β-HfMo2O8, +1% biaxial strain in the (001) plane
functional: r²SCAN+rVV10
mean atomic volume: 12.9 Å3/atom